- unmodified copper (111), ordered monolayer of the carboxylic acid C13H23F3O2 (R-COOH → RCOO* + ½ H2, R = 12,12,12-trifluorododecyl), 1-molecule cell, 4.55 molecules/nm²: rev-vdW-DF2 (remark: this kind of calculation missed its lab check; such changes were mostly too negative) Φ_coated − Φ_uncoated 0.29 eV